Calculated properties

Crystal, Space group, System, Method, Remark, Result
Cd1 Mg2 O4 Zn1, P4/mmm, "neutral missing O atom (next to 1 Cd, 3 Mg and 2 Zn), 32-atom supercell, referenced to the pure elements", r2SCAN+rVV10, doubtful: it includes the strain energy of another functional's geometry, defect formation enthalpy ΔHf 4.99 eV
(100)-oriented Al2 O6 Sr1 Ti1 surface, C2/c, 7.8 Å thick film, HSE06, -, conduction band minimum below the vacuum level 1.91 eV
(100)-oriented Mg2 S5 Zn3 surface, I4̄m2, 7.7 Å thick film, HSE06, -, E_surf 0.51 J m⁻²
Ag1 Cu1 Ni1 Sn1, Ama2, -, r2SCAN+rVV10, -, average volume per atom 14.8 A^3/atom
In3GaPAs3, Cm, -, r2SCAN, -, average volume per atom 26.3 A^3/atom
Al3 In5 Sb8, Amm2, "substitutional Ge impurity at the Sb site (site 4 of 6), 1/16 substitution", r2SCAN, -, lattice constant a 4.493 Å; cell parameter along the b axis 9.003 Å; c-axis length 25.70 Å; mean dopant–neighbour distance over the 4 closest atoms 2.571 Å; relative variation of the volume per atom -1.278 %
Bi1 H1 O6 Se2, -, "neutral missing O atom (site 4 of 6) in a sheet, 30-atom supercell, referenced to the pure elements", r2SCAN, -, defect formation enthalpy ΔHf 2.44 eV
Br5 Cl1 Zr2, Amm2, -, B3PW91, -, calculated maximum gap around the Fermi energy 1.462 eV; calculated HOMO-LUMO energy gap ΔEHL 1.313 eV
Hf1 S6 Ta1 Zr1, P312, "neutral Zr self-interstitial, cell size N_atoms = 27", r2SCAN+rVV10, -, electronic DOS in a window of about ±0.4 eV centered on the Fermi energy 0.397 states/eV per atom
Ag2 Cu7, P3̄1m, -, PBEsol, -, electronic DOS in a window of about ±0.2 eV centered on the Fermi energy 0.283 states/eV per atom; arithmetic mean of the Voigt and Reuss shear moduli 48.14 GPa; E_VRH 130.7 GPa; elastic tensor component C11 229.0 GPa; elastic tensor component C12 124.5 GPa; elastic tensor component C13 102.9 GPa
As3 Ga6 N2 P1, P1, "substitutional C impurity at the N site (site 2 of 2), 1/4 substitution", LDA, doubtful: it includes the strain energy of another functional's geometry, substitution energy E_sub 2.12 eV
Bi2 Cs1 K1 Pb2, Cm, "substitutional As impurity at the Bi site, 1/12 substitution", r2SCAN+rVV10, doubtful: it includes the strain energy of another functional's geometry, substitution energy E_sub 0.07 eV